{"compound": "(0 0 1) monoclinic LiSrSbS3 surface", "space_group": "P2_1/c, No. 14", "system": "12.1 Å thick film", "method": "PBE", "mean distance to the nearest neighbour [Å]": 2.535, "distance between the film's outermost nuclei [Å]": 10.13, "shortest distance between two atoms [Å]": 2.392}
{"compound": "HfRe2", "space_group": "P63/mmc", "system": "(10-10) surface, 4.5 Å film", "method": "PBEsol", "mean distance to the nearest neighbour [Å]": 2.626, "distance between the film's outermost nuclei [Å]": 2.891, "shortest distance between two atoms [Å]": 2.378}
{"compound": "(0 1 0) orthorhombic ordered Ge0.5Si0.5O2 surface", "space_group": "Cmmm, No. 65", "system": "9.2 Å thick film", "method": "r2SCAN", "mean distance to the nearest neighbour [Å]": 1.794, "distance between the film's outermost nuclei [Å]": 8.408, "shortest distance between two atoms [Å]": 1.695}
{"compound": "(11-20) wurtzite BN surface", "system": "10.2 Å thick film", "method": "PBEsol", "mean distance to the nearest neighbour [Å]": 1.511, "distance between the film's outermost nuclei [Å]": 8.817, "shortest distance between two atoms [Å]": 1.414}
{"compound": "(0 1 0) monoclinic CSi2 surface", "space_group": "C2/m, No. 12", "system": "6.5 Å thick film", "method": "PBE", "mean distance to the nearest neighbour [Å]": 1.751, "distance between the film's outermost nuclei [Å]": 4.869, "shortest distance between two atoms [Å]": 1.413}
{"compound": "(0 1 0) orthorhombic Ti3MoN2 surface", "space_group": "Imm2, No. 44", "system": "6.3 Å thick film", "method": "PBE", "mean distance to the nearest neighbour [Å]": 2.015, "distance between the film's outermost nuclei [Å]": 4.463, "shortest distance between two atoms [Å]": 1.954}
{"compound": "(0 0 1) orthorhombic Co2Cu3 surface", "space_group": "Immm, No. 71", "system": "6.1 Å thick film", "method": "PBEsol", "mean distance to the nearest neighbour [Å]": 2.419, "distance between the film's outermost nuclei [Å]": 4.804, "shortest distance between two atoms [Å]": 2.402}
{"compound": "MgIn2HfO6", "space_group": "P-3m1", "system": "(11-20) surface, 3.5 Å film", "method": "r2SCAN", "mean distance to the nearest neighbour [Å]": 2.027, "distance between the film's outermost nuclei [Å]": 2.322, "shortest distance between two atoms [Å]": 2.007}